Experiment gives ZrSiSe (P4/nmm) a bulk modulus of 80 GPa (tetragonal P4/nmm, 298 K, Birch-Murnaghan fit, B0' = 16, high-pressure synchrotron XRD). With r2SCAN, we obtain for ZrSiSe (space group P4/nmm) a bulk modulus B$_{0}$ of 80 GPa.
With r2SCAN, we obtain for BaNi2(AsO4)2 (space group R-3) a bulk modulus B$_{0}$ of 70 GPa.